First-principles data

crystal & space group & case & theory & remark & result \\
\hline
rutile SnO$_2$ & P4$_2$/mnm & P substituting for O (P$_{\mathrm{O}}$), orientationally averaged, 1×10²⁰ cm⁻³ defects in the +3 charge state, P displaced on relaxation into an interstitial–vacancy-like pair, without phonon–carrier scattering & PBEsol (partly with r²SCAN force constants) + T-matrix and Boltzmann transport & the same calculation in r2SCAN missed its lab check on dopants that give free carriers; the defect's scattering is probably a little low & phonon thermal conductivity at 300 K with defect-induced force-constant changes but no mass difference 17.0 W m-1 K-1 \\
cubic ZnTe & - & Sn substituting for Te (Sn$_{\mathrm{Te}}$), q = -2, n$_{def}$ = 1 × 10²⁰ cm⁻³, no scattering by free carriers & r²SCAN + T-matrix and Boltzmann transport & this method missed its lab check on dopants that give free carriers; the defect's scattering is probably a little low; the change in the bonds probably reaches beyond the atoms calculated & phonon thermal conductivity at 300 K with defect-induced force-constant changes but no mass difference 13.6 W m-1 K-1 \\
hexagonal GaN & - & Fe in an interstitial position (Fe$_{\mathrm{i}}$), charge state +1, 3 unpaired electrons, free-carrier scattering neglected, defect concentration 1 × 10²⁰ cm⁻³, directionally averaged & HSE06 (partly with r²SCAN force constants) + T-matrix and Boltzmann transport & the same calculation in r2SCAN missed its lab check on dopants that give free carriers; the defect's scattering is probably a little low; leaves out scattering by the defect's spin or reorientation & κ$_{lat}$ at 300 K with defect-induced IFC changes alone (defect mass set to zero) 120 W m-1 K-1 \\
alpha-Ga$_2$O$_3$ & R$\bar{3}$c & P substituting for O (P$_{\mathrm{O}}$), orientationally averaged, 1×10²⁰ cm⁻³ defects in the +5 charge state, P displaced on relaxation into an interstitial–vacancy-like pair, without phonon–carrier scattering & HSE06 (partly with r²SCAN force constants) + T-matrix and Boltzmann transport & the same calculation in r2SCAN missed its lab check on dopants that give free carriers; the defect's scattering is probably a little low & phonon thermal conductivity at 300 K with defect-induced force-constant changes but no mass difference 9.29 W m-1 K-1 \\
baddeleyite (ZrO$_2$) & - & H substituting for O (H$_{\mathrm{O}}$), O site with CN = 3, q = -1, defect conc. 1E20/cm3, excl. free-carrier scattering, direction-averaged & HSE06 (partly with r²SCAN force constants) + T-matrix and Boltzmann transport & the same calculation in r2SCAN missed its lab check on dopants that give free carriers; the defect's scattering is probably a little low; the change in the bonds probably reaches beyond the atoms calculated; the host's anharmonic force constants fit less well than usual & phonon thermal conductivity at 300 K with defect-induced force-constant changes but no mass difference 8.91 W m-1 K-1 \\
wurtzite InN & P6$_3$mc & Ti substituting for In (Ti$_{\mathrm{In}}$), q = +1, n$_{def}$ = 1 × 10²⁰ cm⁻³, no scattering by free carriers & HSE06 (partly with r²SCAN force constants) + T-matrix and Boltzmann transport & the same calculation in r2SCAN missed its lab check on dopants that give free carriers; the defect's scattering is probably a little low; from a small supercell, whose images affect the defect strongly & lattice thermal conductivity perpendicular to the c axis at 300 K 73.7 W m-1 K-1; lattice thermal conductivity along the c axis at 300 K 77.2 W m-1 K-1 \\
zinc-blende AlP & F$\bar{4}$3m & Ru substituting for Al (Ru$_{\mathrm{Al}}$), q = +1, n$_{def}$ = 1 × 10²⁰ cm⁻³, no scattering by free carriers & HSE06 (partly with r²SCAN force constants) + T-matrix and Boltzmann transport & the same calculation in r2SCAN missed its lab check on dopants that give free carriers; the defect's scattering is probably a little low & phonon thermal conductivity at 300 K with defect-induced force-constant changes but no mass difference 88.6 W m-1 K-1 \\
zinc-blende GeSi & F-43m & interstitial Pt, ordered model, neutral & PBEsol (partly with r²SCAN force constants) + T-matrix and Boltzmann transport & the same calculation in r2SCAN missed its lab check; may not be converged in the phonon mesh; rough, as it's largely extrapolated to long waves; from a small supercell, whose images affect the defect strongly; the real, disordered material conducts heat much less well; rough, as an atom is too loosely held to be harmonic & lattice thermal conductivity κ$_L$ (300 K, 1e21 defects/cm³) 8.26 W m-1 K-1 \\